Within DFT (PBEsol), In2Si7 (P-31m, trigonal) is found to have a formation enthalpy of 0.5 eV/atom.